Computed values

Formula; System; Functional; Remark; Gibbs free energy increase at 25 °C between the two points that define the ωB97M-V barrier [kJ mol⁻¹]
aqueous cleavage of the Si-O bond of Si(CH3)(OCH3)(CH2OC(O)(C(CH3)(=CH2)))-OCH3 by OH⁻; 3 further explicit waters, etchant at 1 mol/L, associative path; B3LYP-D4/C-PCM; this method missed its lab check; 60.9